Simulation summary

According to DFT-r2SCAN, AgZn3Al in Cm has an average Bader volume per Ag atom of 18.3 Å3, an average Bader volume per Zn atom of 15.1 Å3 and an average Bader volume per Al atom of 12.3 Å3.